Si (elemental silicon), complex of a substitutional boron atom and an interstitial manganese atom, charge +1, spin 5/2, about C3v symmetry, nucleus: Si with 1 B at 2.18 Å, 3 Si at 2.37 to 2.48 Å and 1 Mn at 2.60 Å, 2.6 Å from the atom with the most spin, mean of 3 alike by r2SCAN on HSE06 geometries (remark: the isotropic part lacks core polarization) -> isotropic ²⁹Si hyperfine coupling a -2.96 MHz, axial ²⁹Si hyperfine coupling b (A∥ = a + 2b) -1.72 MHz